{"formula": "B1 TaC", "lab value": "C44 190 GPa (B1, single crystal, neutron data)", "xc": "PBEsol", "elastic constant C33 [GPa]": 784, "elastic constant C44 [GPa]": 184, "elastic constant C66 [GPa]": 184}